Simulation summary

crystal  symmetry  case  functional  remark  surface energy [J/m²]
HfNbC2  P-6m2  (11-20) surface, 9.6 Å film  DFT (LDA)  doubtful: it includes the strain energy of another functional's geometry  3.93
monoclinic HfTiSi2(010) slab  P2_1/m  5.6 Å film  PET-OMAD-S (machine-learned potential)  -  2.04
monoclinic WTiO4(001) slab  P2_1/c  9.9 Å film  DFT (r2SCAN)  doubtful: it includes the strain energy of another functional's geometry  0.86
tetragonal SiS2(110) slab  I-42d  9.7 Å film  DFT (r2SCAN)  -  0.67
rock salt InN(001) slab  -  11.6 Å film  DFT-PBEsol  -  0.93
monoclinic LiAsSe2(110) slab  C2/m  10.8 Å film  DFT (r2SCAN)  doubtful: the cells may differ in a second way, such as a distortion that only some of them made, so their differences needn't come from the stated change  0.10
NaCl-type HoBi(001) slab  -  6.3 Å film  PBE+U  doubtful: the cell isn't fully relaxed  0.31
Ni3Cu3Al2  R-3m  (11-20) surface, 8.1 Å film  EAM (force field)  -  1.41